| Formula | Space group | System | Functional | Quadrupole coupling constant of ⁶⁷Zn [MHz] | EFG asymmetry (V<sub>xx</sub> − V<sub>yy</sub>)/V<sub>zz</sub> | Spin density integrated over the atom's Voronoi cell [electrons] | Integrated s spin density inside the atomic PAW sphere [electrons] | PAW-sphere p spin population of the atom [electrons] | Atomic d spin population ρ<sub>d</sub> (PAW sphere) [electrons] |
|---|---|---|---|---|---|---|---|---|---|
| monoclinic ZnGaInO<sub>4</sub> | P2/m | pair made of a Ga antisite on the Zn site and N replacing O, Ga and Zn ordered in rows, charge +1, spin 1/2, on the O site with 2 Ga and 2 Zn at a mean 2.03 Å, about Cs symmetry, nucleus: Zn with 4 O at 1.93 to 2.02 Å, 2.55 Å from the atom with the most spin | hybrid DFT (HSE06) | 8.50 | 0.59 | 0.014 | -0.004 | -0.003 | 0.015 |